Crystal, Space group, System, Theory, Remark, Result, measured
C12H10Cl2HgN2O4, P-1, at 2 GPa, HSE06+BSE, -, binding energy of the lowest direct exciton 0.921 eV, -
FeCo₈, I4/mmm, "ε_[110] = +2%, uniaxial", DFT-PBEsol, -, volume 10.6 Å³ per atom, -
Rh3Zn2Sb, P-3m1, -2.4% uniaxial strain along [11-20], DFT-PBEsol, -, density of states within about 0.2 eV of the Fermi level 0.382 states/eV per atom, -
Be₂CdZn₂Se₅, I-4m2, -, DFT-PBEsol, -, hole mass (harmonic mean over directions) 0.317 m_e, -
Hg₂Zn₃S₅, R3m, "ε_[1-100] = -2%, uniaxial", DFT-PBEsol, -, "energy relative to the unstrained cell 1.798 meV/atom; uniaxial stress, positive in tension -1.248 GPa", -
K₄Na₂SbBi, P-6m2, "ε_[1-100] = -1.2%, uniaxial", GW (G0W0 from HSE06), -, calculated band gap 0.89 eV, -
LaLuAg₂O₆, R32, -, SevenNet-l3i5 (machine-learned potential), -, volume 13.2 Å³ per atom, -
TaNb₂Mo₈, C2/m, -, r2SCAN+rVV10, -, volume 16.1 Å³ per atom, -
SnVS₄, P-3m1, -, r2SCAN+D3(BJ)-ATM, -, energy of formation -0.77 eV per atom, -
Ni₂AgCu₅, C2/m, "ε_[001] = +1%, uniaxial", DFT-r2SCAN, -, net moment 0.10 μB per atom, -
WCu₃, I4/mmm, -, DFT-PBEsol, -, density of states within about 0.4 eV of the Fermi level 0.617 states/eV per atom, -
Ti₂VMoSe₈, Cm, -, r2SCAN+rVV10, -, density of states within about 0.4 eV of the Fermi level 0.460 states/eV per atom; spin polarisation near the Fermi level 27.69 %; largest spin moment on one atom 1.087 μB, -
Bi₂Sb₄SeTe₈, Cm, +3.6% equibiaxial strain in (001), GW (G0W0 from r2SCAN), -, calculated band gap 0.33 eV, -
Co7Ni2Cu, P3m1, -, mBEEF, -, calculated band gap 0.00 eV, -
In3PAs2, I-4m2, -, GFN1-xTB (tight binding), -, volume 27.5 Å³ per atom, -
WRu₄NiAl₂, R-3m, -1.2% equibiaxial strain in (10-10), PET-OMAD-S (machine-learned potential), -, "energy relative to the unstrained cell 5.197 meV/atom; mean in-plane stress, positive in tension -5.300 GPa", -
I, I4/mmm, -, DFT-r2SCAN, doubtful, mean Fermi velocity 13.57 10⁵ m/s, -
Ru4CoNi3, Imm2, at 10 GPa, DFT-PBEsol, -, density of states within about 0.2 eV of the Fermi level 1.124 states/eV per atom; spin polarisation near the Fermi level -4.82 %; largest spin moment on one atom 0.891 μB, -
FeCo6Sb, P4/mmm, -, DFT-r2SCAN, doubtful: it includes the strain energy of another functional's geometry, energy of formation 0.11 eV per atom, -
WCl₃Br, C2/m, at 1.5 GPa, HSE06+D3, -, calculated band gap 1.08 eV, -
C₆H₈B₂O₄, P-1, -, DFT (LDA), doubtful, hole mass (harmonic mean over directions) 1.694 m_e, -
Ba₆ZrO₈, Fm-3m, -, DFT-HSE06, -, Poisson's ratio (Hill average) 0.276; longitudinal speed of sound in a polycrystal 4.942 km/s; transverse speed of sound in a polycrystal 2.748 km/s; elastic Debye temperature 332.0 K, -
HgSe, P6₃/mmc, -, SevenNet-0 (machine-learned potential), -, energy of formation -0.14 eV per atom, HgSe (F-43m): formation enthalpy = -43.3 kJ/mol
Ba₃GeO, Pm-3m, -, DFT (LDA), -, volume 29.1 Å³ per atom, -